| compound | space group | case | functional | calculated Eg [eV] |
|---|---|---|---|---|
| BaC2(010) | C2/c, no. 15 | 9.4 Å thick film | HSE06 hybrid DFT | 3.2 |